DFT results

4H-SiC (space group P6₃mc) in which Bi replaces 2.78% of the C atoms (1.3×10²¹ cm⁻³) (ordered array of neutral impurities on hexagonal (h) sites, 4 nearest-neighbor Si, pure host's r2SCAN lattice, local symmetry 3m, spin-orbit coupling neglected) was studied in r²SCAN (remark: not checked against measurements; another form is close in energy, and other methods may prefer it; the valence band edge is ill-defined), where its computed mean energy of the minority-spin Bi p level in the gap (above the valence band edge) equals 0.29 eV, its computed bottom of the minority-spin Bi p level in the gap (above the valence band edge) equals -0.33 eV, its computed top of the minority-spin Bi p level in the gap (above the valence band edge) equals 0.940 eV, its filling of the minority-spin Bi p level in the gap equals 100 % and its share on Bi of the minority-spin Bi p level in the gap equals 30 %.
Within rev-vdW-DF2//r2SCAN+rVV10, HfCl4/InP(110), clean surface (non-dissociative adsorption, θ = 0.68 nm⁻²) (remark: the same calculation in r2SCAN+rVV10 missed its lab check) is found to have an electronic adsorption energy ΔE_ads, exothermic negative of -1.20 eV.